DFT results

Compound, Space group, Case, Functional, Result
Ca3Bi2O, Cmcm, -, r²SCAN+rVV10, lowest plasma energy ħω_p over all polarisations 0.11 eV; ratio of the two largest principal plasma energies (smaller/larger) 0.76; solar absorptance α_s (flat surface) 46 %; daylight transmittance at a film thickness of 10 nm 80 %; plasmonic FOM (−Re ε/Im ε) at 633 nm 0.00; R(633 nm) 42 %
Ti4GeN3, P63/mmc, "wavelength: 633, thickness: 10", PBEsol, lowest plasma energy ħω_p over all polarisations 3.94 eV; ratio of the two largest principal plasma energies (smaller/larger) 1; R(633 nm) 70 %; plasmonic FOM (−Re ε/Im ε) at 633 nm 0.562; lightness L* 86; a* (redness/greenness) -4
Co1 Se8 Ti4, #12, "wavelength: 633, thickness: 10", r²SCAN, lowest plasma energy ħω_p over all polarisations 1.12 eV; ratio of the two largest principal plasma energies (smaller/larger) 0.98; R(633 nm) 37 %; plasmonic FOM (−Re ε/Im ε) at 633 nm 0.00; lightness L* 67; a* (redness/greenness) 0.00
Ba3 O9 Ru2, #166, "wavelength: 633, thickness: 10", r²SCAN, lowest plasma energy ħω_p over all polarisations 0.46 eV; ratio of the two largest principal plasma energies (smaller/larger) 0.77; R(633 nm) 22 %; plasmonic FOM (−Re ε/Im ε) at 633 nm 0.00; lightness L* 59; a* (redness/greenness) -5
LaRu2Ge2, I4/mmm, "wavelength: 633, thickness: 10", r²SCAN+rVV10, lowest plasma energy ħω_p over all polarisations 3.23 eV; ratio of the two largest principal plasma energies (smaller/larger) 0.60; R(633 nm) 49 %; plasmonic FOM (−Re ε/Im ε) at 633 nm 0.00; lightness L* 73; a* (redness/greenness) 4
ZrFe3Ge2, Pmmn, "wavelength: 633, thickness: 10", r²SCAN, lowest plasma energy ħω_p over all polarisations 1.68 eV; ratio of the two largest principal plasma energies (smaller/larger) 0.61; R(633 nm) 53 %; plasmonic FOM (−Re ε/Im ε) at 633 nm 0.00; lightness L* 77; a* (redness/greenness) 1
As3 S1 Y4, #139, -, r²SCAN, lowest plasma energy ħω_p over all polarisations 3.68 eV; ratio of the two largest principal plasma energies (smaller/larger) 1; solar absorptance α_s (flat surface) 62 %; daylight transmittance at a film thickness of 10 nm 51 %; plasmonic FOM (−Re ε/Im ε) at 633 nm 0.00; R(633 nm) 28 %
Pd5 Te2, #12, -, r²SCAN, lowest plasma energy ħω_p over all polarisations 3.09 eV; ratio of the two largest principal plasma energies (smaller/larger) 0.94; plasmonic FOM (−Re ε/Im ε) at 800 nm 0.49; R(800 nm) 64 %; reflectance difference between polarizations at 800 nm 8 points
La3 Li1 Se4, #65, -, r²SCAN+rVV10, lowest plasma energy ħω_p over all polarisations 3.10 eV; ratio of the two largest principal plasma energies (smaller/larger) 1; solar absorptance α_s (flat surface) 64 %; daylight transmittance at a film thickness of 10 nm 77 %; plasmonic FOM (−Re ε/Im ε) at 633 nm 0.00; R(633 nm) 12 %
MgZr5N6, P-3m1, -, r²SCAN+rVV10, lowest plasma energy ħω_p over all polarisations 2.82 eV; ratio of the two largest principal plasma energies (smaller/larger) 1; solar absorptance α_s (flat surface) 23 %; daylight transmittance at a film thickness of 10 nm 83 %; plasmonic FOM (−Re ε/Im ε) at 633 nm 11.46; R(633 nm) 94 %
Li1 Se5 Sn4, #87, -, r²SCAN+rVV10, lowest plasma energy ħω_p over all polarisations 2.94 eV; ratio of the two largest principal plasma energies (smaller/larger) 0.71; solar absorptance α_s (flat surface) 51 %; daylight transmittance at a film thickness of 10 nm 15 %; plasmonic FOM (−Re ε/Im ε) at 633 nm 0.00; R(633 nm) 53 %
Al3 Fe1 Hf2, #166, "wavelength: 633, thickness: 10", r²SCAN, lowest plasma energy ħω_p over all polarisations 3.55 eV; ratio of the two largest principal plasma energies (smaller/larger) 0.78; R(633 nm) 51 %; plasmonic FOM (−Re ε/Im ε) at 633 nm 0.00; lightness L* 76; a* (redness/greenness) 0.00